DFT results

Formula	Theory	Remark	Result
ThIr5(10-10)/CuAl2(101) interface	r2SCAN+rVV10	-	work of separation 4.45 J/m²; shortest interfacial contact distance 2.35 angstrom; contact potential difference Φ(ThIr5) − Φ(CuAl2) 0.901 eV
Pnma GeS(001) on P21/c TaON(100)	r2SCAN+rVV10	-	work of separation 0.379 J/m²; shortest interfacial contact distance 1.92 angstrom; interface dipole potential -0.0161 eV
CoAl(110)/AgAlTe2(103) interface, coincidence cell 4	r2SCAN+rVV10	this method failed a lab check: work of separation	work of separation 1.65 J/m²
SrNb2O6(010)/Si(110) interface	r2SCAN+rVV10	-	work of separation 1.42 J/m²; shortest interfacial contact distance 1.72 angstrom; interface dipole potential -1.70 eV
Na(100)/YSb(100) interface	r2SCAN+rVV10	-	work of separation 0.570 J/m²; shortest interfacial contact distance 3.05 angstrom; contact potential difference Φ(Na) − Φ(YSb) -1.40 eV
ScRh3(111)/Re(0001) interface	r2SCAN+rVV10	-	work of separation 5.35 J/m²; shortest interfacial contact distance 2.62 angstrom; contact potential difference Φ(ScRh3) − Φ(Re) -0.761 eV
TiN(100)/RbHoSe2(10-14) interface, coincidence cell 2	r2SCAN+rVV10	this method failed a lab check: work of separation	work of separation 0.757 J/m²
K2HgO2(001)/InGa3N4(010) [wurtzite (11-20)] interface	r2SCAN+rVV10	-	work of separation 0.867 J/m²; shortest interfacial contact distance 2.15 angstrom; interface dipole potential -2.85 eV
Pm-3n Nb3Pt(100) on Pnma NiSi(001)	r2SCAN+rVV10	-	work of separation 4.75 J/m²; shortest interfacial contact distance 2.37 angstrom; contact potential difference Φ(Nb3Pt) − Φ(NiSi) -0.0163 eV
Li(100)/Ra(100) interface	r2SCAN+rVV10	-	work of separation 0.600 J/m²; shortest interfacial contact distance 3.43 angstrom; contact potential difference Φ(Li) − Φ(Ra) 0.744 eV
Pm-3m LaPd3(111) on Fm-3m Ag(111), fit 2	r2SCAN+rVV10	-	work of separation 2.27 J/m²; shortest interfacial contact distance 2.67 angstrom; contact potential difference Φ(LaPd3) − Φ(Ag) -0.791 eV
HfGe2(010)/Cd2GeAs4(001) interface	r2SCAN+rVV10	this method failed a lab check: work of separation	work of separation 1.36 J/m²
Ag(110)/NiMnSb(110) interface	r2SCAN+rVV10	-	work of separation 2.09 J/m²; shortest interfacial contact distance 2.57 angstrom; contact potential difference Φ(Ag) − Φ(NiMnSb) -0.322 eV
BaAgSb(10-12)/CdTe(110) interface	r2SCAN+rVV10	-	work of separation 0.912 J/m²; shortest interfacial contact distance 2.77 angstrom; interface dipole potential -1.12 eV
Nb2GaC(0001)/HfN(100) interface	r2SCAN+rVV10	-	work of separation 2.89 J/m²; shortest interfacial contact distance 2.71 angstrom; contact potential difference Φ(Nb2GaC) − Φ(HfN) 2.55 eV
Fdd2 Y3Ge5(011) on Fm-3m Cu(100)	r2SCAN+rVV10	-	work of separation 2.32 J/m²; shortest interfacial contact distance 2.34 angstrom; contact potential difference Φ(Y3Ge5) − Φ(Cu) -0.154 eV
YZn(110)/La2Zr2O7(110) interface	r2SCAN+rVV10	this method failed a lab check: work of separation	work of separation 1.02 J/m²
TbN(100)/BaSnO3(110) interface	r2SCAN+rVV10	-	work of separation 1.23 J/m²; shortest interfacial contact distance 2.19 angstrom; interface dipole potential -1.16 eV
hexagonal CdSe(10-10)/Sr2SnS4(100) interface	r2SCAN+rVV10	-	work of separation 0.450 J/m²; shortest interfacial contact distance 2.58 angstrom; interface dipole potential 1.05 eV
NiSi(001)/Mg3P2(110) interface	r2SCAN+rVV10	this method failed a lab check: work of separation	work of separation 1.64 J/m²
R-3 CaSnF6(01-12) on P63/mmc WSe2(0001)	r2SCAN+rVV10	-	work of separation 0.257 J/m²; shortest interfacial contact distance 3.04 angstrom; interface dipole potential 0.0714 eV
Li3NbO4(100)/NaBr(100) interface	r2SCAN+rVV10	-	work of separation 0.298 J/m²; shortest interfacial contact distance 2.49 angstrom; interface dipole potential -0.663 eV
hexagonal CdSe(10-10)/MgTe2(100) interface	r2SCAN+rVV10	-	work of separation 0.412 J/m²; shortest interfacial contact distance 2.77 angstrom; interface dipole potential 0.302 eV
RuAl(111)/SrTa2O6(101) interface	r2SCAN+rVV10	this method failed a lab check: work of separation	work of separation 1.28 J/m²